Computed values

r2SCAN+rVV10 run on CdIn2GeAs4 (space group No. 121), (211) surface finished: surface energy = 0.77 J/m²
r2SCAN meta-GGA run on manganese cobalt nickel boride Mn3CoNiB5 (space group No. 63) finished: density = 6.79 g/cm³, energy above competing phases = 49 meV/atom, cohesive energy = 5.34 eV/atom, states at Fermi level = 0.34 per eV per atom
r2SCAN+rVV10 run on AlTiSe3 (space group Pnma) finished: largest atomic moment = 0.64 μB, magnetisation = 0.00 T, size of the spin polarisation at Fermi level = 0.00 %, lead of parallel spins over the best other order = -10 meV per magnetic atom
r2SCAN meta-GGA run on Mn2Be intermetallic (space group No. 140), (100) surface finished: surface energy = 2.39 J/m²
r2SCAN+U run on VTc2O6 (space group P42/mnm) finished: formation energy = -2.01 eV per atom
r2SCAN+rVV10 run on PdAg2S (space group Cmcm) finished: computed band gap = 0.00 eV
r2SCAN+U run on iron chromium oxide Fe2CrO6 (space group No. 160) finished: bulk modulus = 100 GPa
r2SCAN+rVV10 run on Ce2Fe3Ni intermetallic (space group No. 166) finished: volume = 15.8 Å³ per atom
r2SCAN+rVV10 run on gold scandium tin sulfide Au2Sc2SnS4 (space group No. 12) finished: computed band gap = 0.00 eV
r2SCAN meta-GGA run on SrCoO2 (space group Pmn21) finished: computed band gap = 1.17 eV
r2SCAN meta-GGA run on MgIr2Zn5 intermetallic (space group No. 123) finished: bulk modulus = 152 GPa
r2SCAN+rVV10 run on PbAuInO5 (space group P3m1) finished: volume = 13.0 Å³ per atom
r2SCAN meta-GGA run on Ba2Sb2Te5 (space group No. 139) finished: largest atomic moment = 0.25 μB, magnetisation = 0.00 T, size of the spin polarisation at Fermi level = 0.00 %, lead of parallel spins over the best other order = -13 meV per magnetic atom
r2SCAN meta-GGA run on manganese palladium germanide MnPdGe2 (space group No. 11) finished: volume = 15.7 Å³ per atom
r2SCAN+rVV10 run on Mg2Ga2PN5 (space group No. 9) finished: magnetic moment = 0.00 μB per atom
r2SCAN meta-GGA run on cobalt niobium silicide Co2NbSi (space group No. 194) finished: density = 7.91 g/cm³, energy above competing phases = 86 meV/atom, cohesive energy = 5.57 eV/atom, states at Fermi level = 0.66 per eV per atom